We ran DFT (r2SCAN) on an O atom (bonded to 1 In, 1 Ga and 1 Zn; 2.35 Å from the defect) at interstitial H (charge +1; as a hydroxyl; nearest metals Zn at 2.4 Å, In at 2.6 Å, In at 2.9 Å, In at 3.1 Å and Ga at 3.2 Å) in underdense amorphous InGaZnO4 of density 5.24 g/cm³ (remark: such values missed their lab check; a learned potential made the glass) and found that its nuclear quadrupole coupling constant C_Q of ¹⁷O is 4.37 MHz and its asymmetry ηQ of the quadrupole coupling tensor is 0.27.